## Pb3SrO4 (I4mm, No. 107)
r²SCAN+rVV10 results
highest zone-centre vibration of the computed cell: 473.9 cm⁻¹

## CaBaPI (R3m, No. 160)
PET-OMat-S+D3(BJ) (machine-learned potential) results
shear modulus (Hill average): 19.28 GPa
Young's modulus (Hill average): 48.20 GPa
elastic constant C11: 60.51 GPa
elastic constant C12: 17.30 GPa
elastic constant C13: 20.37 GPa
elastic constant C33: 52.27 GPa

## Au2Mg2Cs2Se3S (Cm, No. 8)
TASK results
remark: doubtful
hole mass (harmonic mean over directions): 0.621 m_e

## InGa2Ca2 (Immm, No. 71)
hybrid DFT (HSE06) results
formation energy: -0.43 eV per atom

## Al6BAs7 (R3m)
DFT (r2SCAN) results
volume: 21.7 Å³ per atom

## Li3Hg2In3Te8 (P-4)
DFT-PBEsol results
lowest optical phonon at the zone centre (negative if imaginary): 21.10 cm⁻¹

## NbTiGeC (P-6m2, No. 187)
DFT (LDA) results
volume: 13.4 Å³ per atom

## In5PdSc (P4/mmm, No. 123)
PET-OMAD-S (machine-learned potential) results
shear modulus (Hill average): 23.85 GPa
Young's modulus (Hill average): 64.43 GPa
elastic constant C11: 108.7 GPa
elastic constant C12: 45.04 GPa
elastic constant C13: 58.31 GPa
elastic constant C33: 107.5 GPa

## YNbO4 (yttrium niobate) (Cmmm, No. 65)
DFT (LDA) results
electron effective mass: 0.79 electron masses

## S (sulfur) (Cmme, No. 67), at a pressure of 2 GPa
PET-OMat-S+D3(BJ) (machine-learned potential) results
remark: doubtful: it relaxed to a cell whose proportions differ from the given one's by over 8%
lowest optical phonon at the zone centre (negative if imaginary): 130.7 cm⁻¹

## PbSi7C2Ge6 (Imm2, No. 44), ε_[001] = +0.8%, uniaxial
MACE-MPA-0 (machine-learned potential) results
remark: without LO-TO splitting
highest zone-center phonon: 480 cm⁻¹

## CuInBi (P63mc)
r²SCAN+rVV10 results
formation energy: 0.11 eV per atom

## Cd5S3Se2 (I-4m2), +2% uniaxial strain along [001], other dimensions held
SevenNet-l3i5 (machine-learned potential) results
lowest optical phonon at the zone centre (negative if imaginary): 36.99 cm⁻¹

## ZnSc2GeO6 (R-3, No. 148)
DFT-PBEsol results
electron effective mass: 0.59 electron masses

## Mg3PtZn2 (P4/mmm)
DFT (LDA) results
remark: doubtful: it includes the strain energy of another functional's geometry
formation energy: -0.33 eV per atom

## BiCdCs (P4/nmm, No. 129)
DFT (r2SCAN) results
theoretical band gap: 0.00 eV